HSE06 on r²SCAN geometries run on amorphous InGaZnO4 (cooled at 270 K/ps), O atom (bonded to 1 In, 1 Ga and 1 Zn; 3.26 Å from the defect) at an O vacancy (charge 0; the missing O was bonded to 2 In and 1 Zn; nearest metals Zn at 1.7 Å, In at 1.9 Å, In at 2.4 Å, Zn at 2.9 Å and Zn at 3.1 Å) (remark: such values missed their lab check; a learned potential made the glass) finished: quadrupole coupling C_Q of ¹⁷O = 6.13 MHz